With LDA, we obtain for the barium strontium titanium sulfide BaSrTi2S6 [P-6m2] (remark: doubtful: it includes the strain energy of another functional's geometry) an E_form of -1.75 eV per atom. Calculations on HfSnNO [R3m] with PBEsol yield an E_form of -1.65 eV per atom. With PBEsol, we obtain for the scandium manganese selenide Sc2MnSe4 [Fd-3m] (remark: doubtful: it includes the strain energy of another functional's geometry) an E_form of -1.29 eV per atom. Calculations on the lanthanum scandium aluminum oxide La2ScAlO6 [Pm] with PBEsol yield an E_form of -3.42 eV per atom. Calculations on 4H-ZnS (started as P63mc (form 1)) with PET-MAD-S 1.6 (machine-learned potential) yield an E_form of -1.02 eV per atom. Experiment gives ZnS (sphalerite, F-43m) a formation enthalpy of -202.9 kJ/mol, or -1.051 eV/atom (298 K). With optB88-vdW, we obtain for the cobalt nickel silicide Co2Ni3Si10 [I4/mmm] (remark: doubtful: it includes the strain energy of another functional's geometry) an E_form of -0.31 eV per atom. With LDA, we obtain for CdIn2SiO6 [P-6m2] an E_form of -1.80 eV per atom. With PBE+U, we obtain for the potassium mercury nickel fluoride K2HgNiF6 [Fm-3m] an E_form of -2.44 eV per atom.